Q: What does GGA-PBE give for monoclinic zirconium silicate (space group C2)?
A: The average nearest-neighbor distance at the 4-coordinate Zr site is 1.959 Å.

Task: estimate the r²SCAN result for monoclinic Ge6Si5Zr (space group Cm).
Answer: average nearest-neighbor distance at the 4-coordinate Zr site 2.704 Å

Q: What does GGA-PBEsol give for Zr3Si3N8 (space group Pm)?
A: The average nearest-neighbor distance at the 4-coordinate Zr site is 2.027 Å.

Q: What does r²SCAN give for monoclinic N4Si2Zr (space group P21/m)?
A: The average nearest-neighbor distance at the 4-coordinate Zr site is 2.057 Å.